First-principles data

When the (11-20) surface plane of CaZn2F6 (P-31m) (outermost layer 2 F, subsurface F) is calculated with r2SCAN, the outer atoms move out from slab middle (F) is -0.12 Å.
We ran r2SCAN on the (11-1) surface plane of baddeleyite-type tantalum oxynitride (outermost layer O, subsurface N) and found that its outer atoms move out from slab middle (O) is -0.08 Å.